Computed values

trigonal C1 N1 Ti2 (space group P3m1), Sn dopant on a Ti site (Sn_Ti) (site 1 of 6), 1 in 24 | BEEF-vdW | N(E) within ~0.4 eV of EF: 0.334 states/eV per atom
tetragonal Au1 Ba2 Pd4 Sn3 (space group P4̄m2), Si dopant on a Sn site (Si_Sn) (5-fold site), 16.7% Si | r²SCAN+SOC | N(E) within ~0.4 eV of EF: 0.492 states/eV per atom